First-principles data

1. lithium niobite (NbLiO2), point defect Ca_Nb, 1 out of 8: MACE-MPA-0 (machine-learned potential) substitution energy 0.39 eV
2. Pd2B (space group Pnnm), point defect Al_B, 1 out of 8: WC density of states within about 0.4 eV of the Fermi level 0.275 states/eV per atom
3. Au4Nb (space group I4/m), (110) slab, 13.5 Å thick layer: HSE06 hybrid DFT work function 5.13 eV
4. Sn2Cu2La3 (space group Immm), (100) slab, 8.8 Å thick layer: r2SCAN+D3(BJ)-ATM work function 3.14 eV
5. Ga2Co2Sr (space group P4/nmm), (100) slab, 4.2 Å thick layer: DFT (PBEsol) surface energy 0.93 J/m²
6. TaS2 (space group R-3m): LAK density of states within about 0.4 eV of the Fermi level 0.453 states/eV per atom
7. SnGe2Te3 (space group Cm), point defect Ga_Ge (site 4 of 4), 1 out of 12: DFT (PBEsol) substitution energy -0.20 eV
8. AlGaPtSc (space group Cmc21), point defect Cd_Al, 1 out of 8: DFT (PBEsol) substitution energy 1.17 eV
9. Pt6Pd4Si5 (space group C2), Co substituting for Pt (site 5 of 6), 1 in 12: MACE-MPA-0 (machine-learned potential) substitution energy 0.83 eV
10. CaRuO3 (space group R-3c), (11-20) surface, 8.2 Å film: HSE12 net magnetic moment 0.40 μB per atom
11. Ni4Ta3 (space group I4/mmm), (100) slab, 7.8 Å thick layer: r2SCAN meta-GGA mean distance to the nearest neighbour 2.495 Å, distance between the film's outermost nuclei 6.136 Å, shortest distance between two atoms 2.447 Å
12. GaAgSe2 (space group P-4m2), point defect Al_Ga, 1 out of 8: DFT (PBEsol) substitution energy -0.63 eV
13. Pb2CoWO6 (space group C2/m), Ga substituting for Co, 1 in 4: r2SCAN meta-GGA (remark: not the ground state) lattice constant a 9.741 Å, lattice constant b 5.612 Å, lattice constant c 5.664 Å, mean distance from the doped site to its 6 nearest neighbours 2.008 Å, change in volume per atom -0.399 %
14. CrCu2S4 (space group P-42m), 2D sheet, 1 monolayer: DFT-LDA ionization potential 5.68 eV
15. La5BaSb6 (space group C2/m), point defect K_La (site 3 of 3), 1 out of 15: r2SCAN+SOC (remark: doubtful: it includes the strain energy of another functional's geometry) substitution energy 3.66 eV
16. W3TaSe8 (space group Imm2), point defect Br_Se (site 4 of 4), 1 out of 16: HSE06+D3(BJ) density of states within about 0.4 eV of the Fermi level 0.149 states/eV per atom